Simulation summary

r²SCAN run on rhombohedral ScInO3 (R-3, #148), (01-12) facet, terminated by 2 O, with ScIn beneath, from the bulk band edges finished: ionization potential = 6.25 eV
HSE06 run on triclinic PtB2S4O16 (P-1, #2), (-111) facet, terminated by O (out of BO), with O, B (out of BO) and 4 O beneath, from the bulk band edges finished: electron affinity = 3.91 eV